δ-Pd₂Al₃ (space group P3̄m1)
functional: hybrid DFT (HSE06)
calculated E_g: 0.00 eV

tin ditelluride (SnTe₂) (space group P3̄m1), (101̄1) face, d_slab = 9.3 Å
functional: optPBE-vdW
calculated E_g: 0.00 eV

beryllium hydride (BeH₂) (space group I4̄2d), (110) face, d_slab = 5.6 Å
functional: hybrid DFT (HSE06)
calculated E_g: 5.33 eV

MgCdZnS3 (space group P63mc), (10-10) surface, 10.3 Å film
functional: HSE03
calculated E_g: 0.83 eV

Hf2NiZnN (space group P4/nmm), (100) surface, 10.2 Å film
functional: HSE12
calculated E_g: 0.00 eV

Zr₃TiFe₂As₃ (space group Amm2)
functional: hybrid DFT (HSE06)
calculated E_g: 0.00 eV

cesium nickel bromide (CsNiBr₃) (space group P6₃/mmc), (112̄0) face, d_slab = 7.4 Å
functional: HISS
calculated E_g: 4.32 eV

In₃GaAl₄Sb₈ (space group Pm)
functional: GW (G0W0@r2SCAN)
calculated E_g: 1.06 eV

ScPo (space group P63/mmc), (11-20) surface, 8.0 Å film
functional: sX-LDA
remark: doubtful: the gap is so narrow that the bands may be crossed or inverted
calculated E_g: 0.02 eV

CaBi₂O₄ (space group R3̄m), nanosheet, 2 ML
functional: hybrid DFT (HSE06)
calculated E_g: 3.24 eV

(110) In₂AsBi surface (space group I4̄2d), d_slab = 4.6 Å
functional: sX-LDA
calculated E_g: 1.37 eV

InTeS (space group Cmcm)
functional: DFT (LDA)
calculated E_g: 0.00 eV

(010) Mn₂PAs surface (space group Pmn2₁), d_slab = 10.6 Å
functional: DFT (PBEsol)
calculated E_g: 0.00 eV

Ni₃Co (space group P6₃/mmc)
functional: PBEsol+SOC
calculated E_g: 0.00 eV

gallium monoxide (GaO) (space group P4₁2₁2), (001) face, d_slab = 9.0 Å
functional: DFT (PBEsol)
calculated E_g: 0.00 eV

(100) RuCoNi surface (space group C2/m), d_slab = 20.9 Å
functional: hybrid DFT (HSE06)
calculated E_g: 0.00 eV